Simulation summary

Task: estimate the LAK on r2SCAN geometries result for an O atom (bonded to 1 Ga and 2 Zn; to 2 In and 2 Zn without the defect; 1.72 Å from the defect) at an O vacancy (charge +2; the missing O was bonded to 2 Ga and 1 Zn; nearest metals Ga at 1.9 Å, Zn at 1.9 Å, Ga at 2.0 Å, Zn at 3.2 Å and Zn at 3.3 Å) in amorphous InGaZnO4 (cooled at 3 K/ps) (remark: such values missed their lab check; a learned potential made the glass).
Answer: ¹⁷O quadrupolar coupling constant C_Q 4.57 MHz